Simulation summary

compound  symmetry  system  theory  remark  result
Ta3W2Al6  Cmmm  -  DFT (r2SCAN)  doubtful: the cell and its end members may not have kept one structure  energy of mixing from Ta5Al6 and W5Al6 in the Cmmm structure -6.124 meV/atom
Rh-In compound Rh3In  Pmmn  -  PET-MAD-S 1.6 (machine-learned potential)  -  formation energy -0.18 eV/atom
SnZnSSe  -  Ga-on-Zn substitution (Ga_Zn) in a sheet, 1 in 9  AM05  -  net spin moment of the cell 1 μB; largest spin moment on one atom 0.171 μB
Hf-Fe-In compound Hf3Fe2In  P4/mmm  (110) slab, 12.9 Å film  r2SCAN+rVV10  -  density of states within about 0.2 eV of the Fermi level 0.685 states/eV per atom
Ca-Co-Sn compound CaCo4Sn6  I-42m  (001) slab, 9.3 Å film  mBEEF  -  density of states within about 0.2 eV of the Fermi level 0.435 states/eV per atom
Zr-In compound ZrIn2  I4_1/amd  (001) slab, 6.8 Å film  hybrid DFT (HSE06)  -  calculated band gap 0.00 eV
CsMg2Cd2As3  Pmmm  Ga substituting for Cd, 1 in 8  DFT (LDA)  doubtful: it includes the strain energy of another functional's geometry  substitution energy 0.28 eV
CuAs2Se  P3m1  sheet, 1 layer  HSE06+D3(BJ)  -  calculated band gap 0.00 eV